SrAl2 in Fd-3m, on the lattice of BaAl2
functional: r2SCAN
polycrystalline longitudinal elastic wave velocity vl: 5.059 km/s
Debye temperature from elastic constants: 361.4 K

metacinnabar (HgS)
functional: r2SCAN
polycrystalline longitudinal elastic wave velocity vl: 3.226 km/s
transverse sound velocity vt of the polycrystalline aggregate: 1.378 km/s
Debye temperature from elastic constants: 155.9 K
experiment: HgS (cinnabar, P3121): longitudinal speed of sound 2.4 km/s, transverse speed of sound 1.27 km/s; HgS (phase not stated): Debye temperature 152 K (calorimetric, extrapolated to 0 K)

Cu
functional: GFN1-xTB (tight binding)
polycrystalline longitudinal elastic wave velocity vl: 3.565 km/s
transverse sound velocity vt of the polycrystalline aggregate: 1.539 km/s
Debye temperature from elastic constants: 215.0 K
experiment: longitudinal speed of sound 4.76 km/s (293 K, ultrasonic), transverse speed of sound 2.27 km/s (approximate), Debye temperature 340 K (approximate value)

SeTe3Zn4 in #215
functional: PET-OMAD-S (machine-learned potential)
polycrystalline longitudinal elastic wave velocity vl: 3.839 km/s
transverse sound velocity vt of the polycrystalline aggregate: 2.058 km/s
Debye temperature from elastic constants: 229.4 K

Ca2MgO6Te in #225
functional: SevenNet-l3i5 (machine-learned potential)
polycrystalline longitudinal elastic wave velocity vl: 7.277 km/s
transverse sound velocity vt of the polycrystalline aggregate: 4.246 km/s
Debye temperature from elastic constants: 608.0 K

BaCaHf2O6 in #225
functional: MACE-MPA-0 (machine-learned potential)
polycrystalline longitudinal elastic wave velocity vl: 6.343 km/s
transverse sound velocity vt of the polycrystalline aggregate: 3.619 km/s
Debye temperature from elastic constants: 492.8 K

B1 NY
functional: PET-MAD-S 1.6 (machine-learned potential)
polycrystalline longitudinal elastic wave velocity vl: 7.316 km/s
transverse sound velocity vt of the polycrystalline aggregate: 4.565 km/s
Debye temperature from elastic constants: 610.3 K

NbP in #187
functional: PBEsol
polycrystalline longitudinal elastic wave velocity vl: 7.387 km/s
transverse sound velocity vt of the polycrystalline aggregate: 4.267 km/s
Debye temperature from elastic constants: 564.8 K